Q: What does PBEsol give for the (11-20) surface of CrSe in P63/mmc (3.7 Å film) (remark: not the ground state)?
A: The surface energy per unit area is 0.42 J/m2.

Q: What does PBE give for a (1 1 0) slab of KRbBrI in P4/mmm (14.1 Å thick layer)?
A: The surface energy per unit area is 0.09 J/m2.

Q: What does PET-OMat-S (machine-learned potential) give for a (1 0 0) slab of Ga3PAs2 in Imm2 (5.9 Å thick layer)?
A: The surface energy per unit area is 0.64 J/m2.

Q: What does PET-MAD-S 1.6 (machine-learned potential) give for the (001) surface of eta-AuSn4 in Ccce (9.8 Å film)?
A: The surface energy per unit area is 0.44 J/m2.

Task: estimate the AM05 result for a (0 1 0) slab of FeCrTe2 in Imm2 (5.7 Å thick layer) (remark: doubtful: it includes the strain energy of another functional's geometry).
Answer: surface energy per unit area 0.86 J/m2

Q: What does SevenNet-l3i5 (machine-learned potential) give for a (1 0 0) slab of orthorhombic MgSiN2 (13.3 Å thick layer)?
A: The surface energy per unit area is 1.90 J/m2.

Q: What does PET-OMAD-S (machine-learned potential) give for a (11-20) slab of S in Pm-3m (5.3 Å thick layer)?
A: The surface energy per unit area is 0.02 J/m2.

Q: What does PBEsol give for the (100) surface of HfZrAs4 in Pmn21 (5.5 Å film)?
A: The surface energy per unit area is 1.46 J/m2.